Computed values

r2SCAN+rVV10 predicts that the reaction AlMe3 → AlMe2* + Me* (dissociative adsorption) on uncovered Al(111) surface (1.10 nm² slab cell) has a R(Al-C) in the transition-state geometry, bond broken of 2.79 Å and a lower bound on the magnitude of the imaginary frequency at the transition state of 89 cm-1.